bare GaP(110), neutral O atom on P's site, lateral cell area of 1.25 nm² by HSE06-D3(BJ)//r2SCAN+rVV10 (remark: r2SCAN+rVV10 missed its lab check; includes a rearrangement of the surface) → 6th-to-3rd-layer segregation energy, negative when segregation is favoured 0.00 eV, segregation energy from the sixth to the fourth atomic layer, negative if favourable -0.10 eV